First-principles data

Calculations on hexagonal Ni3Mg2O8 (P63mc) with r²SCAN+U yield a density of 4.64 g/cm³.
With r²SCAN with independent particles and G0W0's gap, at 589 nm, we obtain for trigonal Mg5Ca3LiP5S (P3m1) a birefringence at 589 nm, if that lies below the direct gap of 0.036 and a refractive index at 589 nm, if that lies below the direct gap of 2.57.
With LDA, we obtain for hexagonal PbTl (P63/mmc) a shear modulus of 8 GPa and a Young's modulus of 23 GPa.
Calculations on trigonal Al3Ca3SrSi5 (P3m1) with anisotropic Eliashberg theory in r²SCAN yield a superconducting temperature by anisotropic Eliashberg theory in r2SCAN of 3.0 K.
Calculations on Li5Nb5Rh5Tl2In3 (R3m) with r²SCAN+rVV10 yield a shear modulus of 67 GPa and a Young's modulus of 175 GPa.
Calculations on rhombohedral Sn7As6Te (R-3) with r²SCAN yield a shear modulus of 35 GPa and a Young's modulus of 89 GPa.
Calculations on hexagonal PtLuH (P63/mmc) with r²SCAN+rVV10 yield a density of 13.66 g/cm³, an energy above competing phases of 411 meV/atom and a cohesive energy of 4.97 eV/atom.
Calculations on triclinic Sn2TeS3Cl2 (P1) with HSE yield a calculated least direct gap of 0.35 eV.
With r²SCAN, we obtain for monoclinic ordered ZnI2.5Cl0.5 (11-1) (C2/c) (remark: perhaps lowered by a distortion) a surface energy of 0.10 J/m².
Calculations on CrRh3O6 (R3) with r²SCAN yield a formation energy of -1.26 eV per atom.
With HSE, we obtain for rhombohedral SnPt3O8 (R-3m) a calculated least direct gap of 3.73 eV, a calculated band gap with spin-orbit coupling of 3.69 eV, a density of 8.24 g/cm³ and an energy above competing phases of 82 meV/atom.
Calculations on orthorhombic ordered Hf0.5Zr0.5O2 (Pmma) with PBE0 yield a volume of 14.1 Å³ per atom.
With r²SCAN, we obtain for triclinic Nb6HfBaK3Rb3O21 (P1) a static dielectric constant of 43.5.
Calculations on GaPHI (P3m1) with r²SCAN+rVV10 with independent particles and HSE06's gap, at long wavelengths yield a long-wave birefringence by independent particles of 0.029 and a long-wave refractive index by independent particles of 2.41.
With r²SCAN+rVV10, we obtain for orthorhombic GaMgSbSe (100) (Pmn21) a surface energy of 0.65 J/m².
With r²SCAN, we obtain for tetragonal HgBiBa2O6 (I4/m) a formation energy of -1.66 eV per atom.
With r²SCAN, we obtain for orthorhombic NaLuF4 (sodium lutetium fluoride) (Pnma) a calculated band gap of 8.01 eV.
With r²SCAN, we obtain for orthorhombic TiLuLiO4 (Pnma) a calculated Kane energy of the transition across the least direct gap of 0.00 eV.
Calculations on monoclinic ReW12TaS28 (Pm) with an independent-particle absorption spectrum (r²SCAN, shifted to HSE06's gap) yield a calculated height of the onset of absorption above the band gap of 0.76 eV, a birefringence at 589 nm of 1.042 and a refractive index at 589 nm of 3.74.
With r²SCAN, we obtain for rhombohedral Ga3Co4Ta (R-3m) a volume of 12.3 Å³ per atom.
With r²SCAN, we obtain for monoclinic Al2AuRbTe4 (C2/c) a formation energy of -0.63 eV per atom.
With AMSET (on HSE06's bands), we obtain for trigonal Bi11Mg12Ba6Sb (P31m) (wavelength: 980, thickness: 1000, diameter: 20, bias: 1, gap: HSE06, bands: hse06) a mobility of electrons in the photodiode of 162.6 cm²/(V s) and a mobility of holes in the photodiode of 162.5 cm²/(V s).
With r²SCAN, we obtain for cubic ReNbTe (F-43m) a formation energy of 0.01 eV per atom.
Calculations on Li3LaAt6 (C2/m) with r²SCAN+rVV10 yield a formation energy of -1.27 eV per atom.